First-principles data

Calculations on BaHfP2O8 (C2/m) (-1.5% uniaxial strain along [001]) with r2SCAN meta-GGA yield a static relative permittivity of 11.8.
Calculations on LiLu<sub>2</sub>TaO<sub>6</sub> (No. 14) with r2SCAN meta-GGA yield a static relative permittivity of 33.7.
Calculations on Cs<sub>5</sub>H<sub>3</sub>F<sub>2</sub> (No. 12) ((001) plane strained biaxially by -2.4%) with r2SCAN meta-GGA yield a static relative permittivity of 8.3.
With r²SCAN+D3(BJ), we obtain for BeGaAlSe4 (I-4) a static relative permittivity of 8.8.
With r2SCAN meta-GGA, we obtain for Mg<sub>4</sub>SSe<sub>2</sub>Te (No. 115) (uniaxial strain ε = -1.6% along [110]) a static relative permittivity of 6.9.
With r²SCAN+D3(BJ)-ATM, we obtain for SrSiTeO<sub>6</sub> (No. 188) a static relative permittivity of 8.2.
Calculations on CaSiF6 (Fm-3m) with DFT (PBEsol) yield a static relative permittivity of 4.6.
Calculations on Li<sub>2</sub>HgGeS<sub>2</sub>Te<sub>2</sub> (No. 5) with r2SCAN meta-GGA yield a static relative permittivity of 11.8.
Calculations on GaAl<sub>4</sub>P<sub>2</sub>As<sub>3</sub> (No. 119) with r2SCAN meta-GGA yield a static relative permittivity of 10.4.
With r2SCAN meta-GGA, we obtain for irarsite (IrAsS) (No. 198) a static relative permittivity of 16.9.
With DFT (PBEsol), we obtain for post-perovskite calcium stannate (+2% strain along the [100] axis, no transverse cell relaxation) a static relative permittivity of 14.5. Experiment gives unstrained CaSnO3 (Pnma) a static permittivity of 14 (ceramic).
Calculations on MgCd<sub>3</sub>S<sub>2</sub>Se<sub>2</sub> (No. 160) (at p = 1.5 GPa) with r2SCAN meta-GGA yield a static relative permittivity of 8.4.
With DFT (PBEsol), we obtain for Mg<sub>2</sub>HfZrN<sub>4</sub> (No. 10) (remark: doubtful) a static relative permittivity of 46.7.
With DFT (PBEsol), we obtain for strontium thioaluminate (No. 97) (biaxially strained by +1.6% in the (110) plane, cell otherwise fixed) a static relative permittivity of 9.9.
Calculations on PoAlGaS<sub>4</sub> (No. 82) with r2SCAN meta-GGA yield a static relative permittivity of 12.2.
Calculations on Ca<sub>3</sub>TaN<sub>3</sub> (No. 63) with DFT (PBEsol) (remark: doubtful) yield a static relative permittivity of 20.4.